HISS gives interstitial H near the interface of nitrided SiO2 on 4H-SiC(11-20) (5.3 Å into the 4H-SiC from interface 2, bonded to 1 C + 1 Si at charge +1, bonded to 4 Si at charge -1) (remark: one site in one model; a metastable level in HSE06; its depth differs with its charge; the same calculation in HSE06 missed its lab check) an E(0/-1) − EV in terms of the 4H-SiC valence band edge of 1.51 eV.
CCSD(T)//ωB97X-D3(BJ) gives the gas-phase ion-pair formation e⁻ + BH(NH3) → B(NH3)⁺ + H⁻ + e⁻ (remark: not checked against measurements; a ground state's spin is unsure; spin-contaminated) a thermochemical threshold Eth(0 K) of 8.62 eV.
rev-vdW-DF2//r²SCAN+rVV10 predicts that the etch step *Mg + *OH + HBr(g) → *Mg-Br + H2O(g) (HBr turning OH into H2O; once the site has reacted with 1 HBr) on pristine MgO(100) (1.41 nm² supercell) (remark: not checked against measurements) has an initial-state adsorption energy Ead (negative for binding) of -0.64 eV, a ΣE(isolated products) − ΣE(isolated reactants) of 0.56 eV, a reaction energy from separated reactants to adsorbed products of 0.33 eV and a desorption energy of the gas-phase product of 0.23 eV.
scalar-relativistic LDA predicts that the zirconium–antimony neutral-atom pair in isolation (lowest electronic state found, relative to the separated-atom limit) (remark: not checked against measurements) has an interaction energy ΔE_int at 1.4 Å of 47.47 eV, an interaction energy ΔE_int at 1.5 Å of 31.32 eV, an interaction energy ΔE_int at 1.6 Å of 20.52 eV, an interaction energy ΔE_int at 1.8 Å of 6.902 eV, an interaction energy ΔE_int at 2 Å of -0.023 eV and an interaction energy ΔE_int at 2.2 Å of -3.131 eV.
RPBE//rev-vdW-DF2 gives the reaction MoHCp(CO)* → MoCp(CO)* + H* on Mo(110) (remark: this method puts whole depositions too far uphill; close to its periodic image, so may depend on the cell's size) an energy change of the surface reaction, each species adsorbed on its own of 0.70 eV.
transition-state theory on HSE06-D3(BJ)//r²SCAN+rVV10 predicts that (ethylcyclopentadienyl)(pyrrolyl)ruthenium adsorbed on a full inhibitor layer of (dimethylamino)trimethylsilane (bound by SiMe3(NMe2) + H* → SiC3H9* + C2H7N; 0.7 per nm²) on methylated a-SiO2 (SiOCH model) with 2.8 Si-CH3 and 1.4 OH per nm² (1.45 nm² surface unit cell) (remark: not checked against measurements; one patch of a glass that a learned potential made; the slab may have a lower form; with estimated vibrations) has an Arrhenius desorption activation energy of the intact molecule at 250 °C of 0.64 eV, a log10 of the rate coefficient for molecular desorption in s⁻¹ at 150 °C of 10.3, a log10 of the rate coefficient for molecular desorption in s⁻¹ at 250 °C of 11.8 and a log10 of the rate coefficient for molecular desorption in s⁻¹ at 350 °C of 12.8.
RPBE + Boltzmann transport with electron-phonon scattering gives CaF2-type platinum dialuminide (remark: the same calculation in r2SCAN missed its lab check) an intrinsic (phonon-limited) resistivity ρ at 295 K of 7.21 μΩ cm and a λ_mfp at 295 K, from ρλ/ρe-ph of 11.6 nm.
ωB97M-V//ωB97X-D3(BJ) predicts that the gas-phase ion-pair formation e⁻ + MgCp(SMe) → Mg(SMe)⁺ + Cp⁻ + e⁻ (remark: not checked against measurements) has a thermochemical threshold Eth(0 K) of 8.80 eV.
PBE0-D3(BJ) gives the gas-phase reaction SiFCl3 → SiFCl2 + Cl a length of the Si-Cl bond to the dissociating ligand before dissociation of 2.015 Å, a cumulative Wiberg-Mayer bond order of the leaving ligand to the remaining fragment of 0.93, a relaxed force constant of the breaking bond of 320 N/m, a QTAIM charge of the leaving ligand in the reactant of -0.74 e and a De (frozen fragment geometries) of 464 kJ/mol.
r²SCAN+rVV10//rev-vdW-DF2 gives Cl adatom overlayer on Ni/Si-terminated NiSi(111) (1.16 nm² surface supercell) (remark: not checked against measurements; the surface itself rearranges; may be far too high, as forms that rebuild the surface were set aside) a ΔEf per adsorbate at 12.1 nm^-2 vs. Cl2(g), mean of -1.55 eV.
B2GP-PLYP-D3(BJ)//ωB97X-D3(BJ) predicts that e + CH2FCH2 → CH2 + CH2F+ + 2e (dissociative ionization, gas phase) (parent molecule: 2-fluoroethyl radical) (remark: not checked against measurements) has a thermochemical threshold Eth(0 K) of 13.24 eV.
r²SCAN + spin-orbit coupling gives Ru2Al3 [I4/mmm, No. 139] (remark: not checked against measurements) a SF, summed over both spins of 17.7 Å⁻², a ⟨vF⟩ of 6.55 ×10⁵ m/s and a density of states at the Fermi level of 0.234 states/(eV atom).
r²SCAN gives S at the Mo(110)/Si-terminated 3C-SiC(111) coincidence interface (1 solute per 0.84 nm², 6:5 surface unit cell match, twist angle 19.5°, SiC strain 2.3% and 0.2%) (remark: not checked against measurements; an idealized interface, with no sites tried inside the SiC; includes a transfer of charge that parted faces wouldn't have) a free-surface segregation energy of a substitutional solute in bulk molybdenum, segregated to the SiC fracture surface (negative if bound) of -3.69 eV.
GGA-PBEsol gives the band of the antisymmetric Hf-O stretch of O bonded to three Hf (mixed with the skeletal bend at Hf bonded to seven O; one mode per cell) at the reacting site after the step O-H* + HfI4 → O-HfI3* + HI on hydroxylated monoclinic HfO2(-111), with 2.3 terminal OH and 2.3 bridging OH per nm² (1.3 nm² cell) (remark: not checked against measurements; the product may have lower forms) an IR band intensity per simulation cell (electric field along the surface normal) of 130 km/mol.
harmonic transition-state theory on optB88-vdW//rev-vdW-DF2 predicts that Ta(C2H5)Cl4(ads) → Ta(C2H4)Cl4(ads) + H(ads) on Al-terminated Al3Ta(110) (remark: the same calculation in rev-vdW-DF2 missed its lab check on barriers; the barrier may be too low, as DFT didn't follow the whole path) has a decadic logarithm of the forward rate coefficient in s⁻¹ at 200 °C of 6.7, a decadic logarithm of the forward rate coefficient in s⁻¹ at 300 °C of 7.7, a decadic logarithm of the forward rate coefficient in s⁻¹ at 400 °C of 8.5 and a lg(k_rev/s⁻¹) at 300 °C, site-normalised, unit coverages of 10.2.
rev-vdW-DF2 gives the dissociation of adsorbed CNH2 into adsorbed NH2 and C on Si/Ti-terminated C54 TiSi2(131) (a < b < c setting) (remark: the surface itself rearranges) a length of the breaking C-N bond in the transition state of 2.12 Å, an abs(ν_imag) at the TS, rigid slab of 386 cm^-1, a q_Bader(ads) at the TS of -2.20 e and a zero-point energy contribution to the forward activation barrier of -0.11 eV.
PBEsol on HSE06 geometries gives a pair made of aluminum substituting for zinc and an indium vacancy in IGZO [P2/m, No. 10] (Ga and Zn ordered in rows, charge -1, spin 1/2, on the In site with 6 O at a mean 2.19 Å, about Cs symmetry, nucleus: In with 6 O at 2.15 to 2.22 Å, 3.83 Å from the atom with the most spin) (remark: the isotropic part lacks core polarization) a Fermi contact hyperfine parameter a of ¹¹⁵In of -0.79 MHz and an axial hyperfine parameter b for indium-115 (with A∥ = a + 2b) of 0.30 MHz.
r²SCAN with half a core hole gives an O atom (neighbours In at 2.08 Å (which has 6 O), In at 2.17 Å (5 O), In at 2.18 Å (4 O); 2.82 Å from the defect) at an O vacancy (charge 0; the missing O was bonded to 3 In; nearest metals In at 1.9 Å, In at 1.9 Å, In at 2.0 Å, Ga at 3.5 Å and In at 3.8 Å) in non-crystalline In–Ga–Zn oxide with [In]:[Ga]:[Zn] = 3:1:1 (remark: such values missed their lab check; a learned potential made the glass) a change in oxygen K-edge X-ray absorption onset energy from that of the same atom without the defect of -0.83 eV and an O K-edge absorption centroid shift relative to the same atom without the defect of -0.19 eV.
PBEsol (partly with r²SCAN force constants) + T-matrix and Boltzmann transport predicts that germanium substituting for silicon in 4H-silicon carbide (4H structure, h site of the Si sublattice, 1e20 uncharged defects per cm³, mean over all directions) (remark: the same calculation in r2SCAN missed its lab check) has a lattice thermal conductivity κL at room temperature for a boundary mean free path of 20 nm of 25.8 W/mK, a lattice thermal conductivity κL at room temperature for a boundary mean free path of 100 nm of 56.8 W/mK and a lattice thermal conductivity κL at room temperature for a boundary mean free path of 1000 nm of 107 W/mK.
RPBE ΔSCF on r²SCAN+rVV10 geometries predicts that a Si atom (bonded to 3 H, and to 3 Ru of the surface) of intact adsorbed SiH3 on O(2×2)/Ru(0001) surface with hcp-site O at 1/4 ML coverage (θ = 0.99 nm⁻²) (remark: its lab check passed, but had no case like this; at best metastable, as a reacted form is lower) has a binding energy of the Si 2p3/2 photoemission line (zero at the Fermi level, calibrated using one measured line) of 99.47 eV.
r²SCAN + spin-orbit coupling + Boltzmann transport with a constant mean free path predicts that Y4RuCd [F-43m, No. 216] (r2SCAN-optimized geometry) (remark: not checked against measurements) has a [ρ(B) − ρ(0)]/ρ(0) (orbital, B ⊥ J, mean of three axes, Bλ = 100 T nm) of 7.3 %, a [ρ(B) − ρ(0)]/ρ(0) (orbital, B ⊥ J, mean of three axes, Bλ = 1000 T nm) of 170 %, a relative resistivity change from orbital motion in a longitudinal magnetic field, averaged over three axes at Bℓ = 100 T nm of 3.4 % and a relative resistivity change from orbital motion in a longitudinal magnetic field, averaged over three axes at Bℓ = 1000 T nm of 31 %.
r²SCAN + Landauer transport gives the bcc Mo(110) / about 10 Å of melt-quenched Ta2ON / bcc Mo(110) junction (mean of 3 small samples, listed from the bottom up, close-packed rows parallel) (remark: this method missed its lab check on sharp joins of pure metals; a learned potential made the glass; the film is partly ordered) an AR of 6.76 fΩ m².
ωB97M-V/C-PCM//B3LYP-D4 gives the Ge(OH)3(OGe(OH)3) → Ge(OH)3(OC(O)(CH3)) step in water (CH3COOH consumed, Ge(OH)4 produced) (undissociated solutes at 1 mol L⁻¹ in pure water, no explicit solvent molecules) (remark: checked against only a few measurements) a free energy of reaction ΔGr (T = 25 °C) of 6.2 kJ/mol.
r²SCAN predicts that the Cl dopant at the O site of amorphous In-Zn-O with cation ratio In:Zn = 1:3 (O site whose first shell was In (2.08, 2.11, 2.35 Å) and Zn (2.15 Å), electron chemical potential at the CBM, atomic chemical potentials set by ½Cl2 and ½O2) (remark: a learned potential made the glass; not checked against measurements; one site in one model) has a formation energy of the defect in the +1 charge state of 1.13 eV.